B3 aluminium arsenide, Zr_Al center, q = +1 by r2SCAN -> zirconium–arsenic distance for the 4 closest arsenic neighbors 2.59 Å, spring constant along the Zr–As axis for each of the 4 nearest As atoms 8.2 eV/Å²